Computed values

BaCaSb4 in Pm; r²SCAN+rVV10; Ca quadrupolar coupling constant CQ (absolute value) 0.963 MHz; maximum calcium nuclear quadrupole resonance (NQR) frequency 0.199 MHz